DFT results

PtSnS4 (P-4m2, tetragonal) was studied in optB88-vdW, where its energy relative to the Imma order equals -3.345 meV/atom.